| Compound | Space group | Case | Method | Remark | Result |
|---|---|---|---|---|---|
| ZnCrF₆ | R3̄ | (011̄2) facet, top layer F, then 2 F, from the bulk band edges | HSE06 | - | electron affinity 7.5 eV |
| I-Cu2WS4 | I-42m | Nb on W's site, in the growth that favours it most | r2SCAN+rVV10 with HSE06 band edges | - | defect formation energy E^f for a mid-gap Fermi level 0.35 eV |
| LiPrO₂ | P2₁/c | Li-site vacancy (V(Li)) | r2SCAN with HSE06 band edges | further charges may be stable | ZPL position for electron capture by a center of charge 0 4.19 eV; reorganization energy for electron capture by the q = 0 defect 1.04 eV; average phonon energy ⟨ħω⟩ for electron trapping at a defect of charge 0 44 meV; lower limit of the Huang-Rhys parameter for electron capture at q = 0 23.7; classical CC-diagram barrier to nonradiative electron trapping by a defect of charge 0 2.39 eV; PL peak position for radiative electron capture by the 0 charge state 3.15 eV |
| Heusler ScCu₂Ga | - | (100) facet, top layer half a plane of Cu, then ScGa | r²SCAN | - | surface energy γ 1.7 J m⁻² |
| Pd₅Ge | C2/m | (001) facet, top layer Pd, then Pd and Pd | r²SCAN | - | WF 4.7 eV |
| ordered inverse spinel Mg₂SnO₄ | P4₁22 | (100) facet, top layer half a plane of O, then half a plane of Mg, half a plane of O and MgSn, from the bulk band edges | HSE06 | - | electron affinity 2.8 eV |
| BiZn₂VO₆ | P1̄ | Zn-on-Bi antisite (Zn(Bi)) | r2SCAN with HSE06 band edges | - | unpaired electron number in the q = +1 state 0.00; unpaired electron number in the q = 0 state 1; unpaired electron number in the q = -1 state 0.00 |
| BeB₁₂C₂ | R3̄m | (0001) facet, top layer 3 B, then C | r²SCAN | - | outward displacement of the outermost B atoms relative to the slab centre -0.22 Å |
| Sr3Ga3Al | C2/m | (001) surface, ending in SrGa over Sr | r²SCAN | - | WF 2.7 eV |
| NiC₂O₄ | P2₁/c | (001) facet, top layer O, then O and C, from the bulk band edges | r2SCAN+U | - | electron affinity 4.2 eV |
| SbAs₂ | C2/m | - | r2SCAN+rVV10 | - | energy cost of exfoliation per unit area (ΔE_exf) 23.3 meV Å⁻²; exfoliation energy 116 meV/atom; single-layer electronic density of states at the Fermi energy 0.10 per eV per atom; work function W of the 2D sheet 4.94 eV; layer thickness between outermost atomic planes 3.04 Å |
| SiNF | Pmn2₁ | - | HSE06 | - | computed 1L band gap 6.88 eV |
| BaMg₂Se₃ | Immm | (011) facet, top layer half a plane of Ba, then Se, from the bulk band edges | r2SCAN+rVV10 | - | E_vac − E_VBM 4.1 eV |
| Na₈Ga₂O₇ | P2₁/c | Ga-on-Na antisite (Ga(Na)), on the 4e position, fractional coordinates -0.0, 0.23, 0.13 | r2SCAN with HSE06 band edges | - | unpaired electron number in the q = +2 state 0.00; unpaired electron number in the q = +1 state 1; unpaired electron number in the q = 0 state 0.00 |
| CsNaMoO₄·2H₂O | P2₁2₁2₁ | (010) facet, top layer half a plane of O, then H, half a plane of O and MoOH, from the bulk band edges | r²SCAN | - | E_vac − E_VBM 7.0 eV |
| D019 WCo₃ | - | isolated Mn solute atom | r²SCAN | it replaces Co | heat of solution ΔH_sol at the solubility limit 0.75 eV; volume change of the host lattice 3.1 Å³ per solute atom; impurity moment μ_imp 2.9 Bohr magnetons |
| LaTiₓRh₁₋ₓO₃ (x = 0.25) | Pnma | substitutionally disordered alloy | r2SCAN+U | - | energy of mixing -25.2 meV/atom; regular-solution interaction parameter -0.673 eV per shared site; net spin moment m_s 0.00 μ_B/atom; ρ_calc 7.28 g cm⁻³; relative volume deviation from Vegard's law 0.4 % |
| KCuS | Pnma | Ba-on-K substitution (Ba(K)), under the most favorable growth conditions for the defect | r2SCAN+rVV10 with HSE06 band edges | - | ΔE_f(q = +1) with the Fermi energy at the VBM -0.23 eV; ΔE_f(q = 0) with the Fermi energy at the VBM 2.43 eV |
| Ba₂TiS₄ | P2₁/m | interstitial H (Hᵢ) | r2SCAN+rVV10 with HSE06 band edges | - | transition level ε(+1/-1) measured from the VBM 2.08 eV; transition level ε(+1/-1) measured down from the CBM 1.22 eV |
| Ba₄Mo₃O₁₀ | I4/mmm | (103) facet, top layer O, then MoO and Ba | r²SCAN | - | WF 2.4 eV |
| Ta₁₋ₓNbₓ (x = 0.25) | Im3̄m | substitutionally disordered alloy | r²SCAN | - | energy of mixing -1.8 meV/atom; regular-solution interaction parameter -0.010 eV per shared site; ρ_calc 14.62 g cm⁻³; relative volume deviation from Vegard's law 0.1 % |
| krieselite (Al₂GeO₄F₂) | - | S-on-F substitution (S(F)) | HSE06 | further charges may be stable | transition level ε(+3/+1) measured from the VBM 1.60 eV; transition level ε(+3/+1) measured down from the CBM 4.87 eV; transition level ε(+1/0) measured from the VBM 2.47 eV; transition level ε(+1/0) measured down from the CBM 3.99 eV; transition level ε(0/-1) measured from the VBM 3.84 eV; transition level ε(0/-1) measured down from the CBM 2.63 eV |
| HfS₂ | P6₃/mmc | Hf-site vacancy (V(Hf)) | HSE06 | - | transition level ε(+2/0) measured from the VBM 0.36 eV; transition level ε(+2/0) measured down from the CBM 1.52 eV; transition level ε(0/-2) measured from the VBM 1.40 eV; transition level ε(0/-2) measured down from the CBM 0.48 eV |
| BaAl(BO₃)F₂ | P6̄2c | interstitial H (Hᵢ), under the most favorable growth conditions for the defect | r2SCAN with HSE06 band edges | - | ΔE_f(q = +1) with the Fermi energy at the VBM -2.22 eV; ΔE_f(q = -1) with the Fermi energy at the VBM 7.48 eV |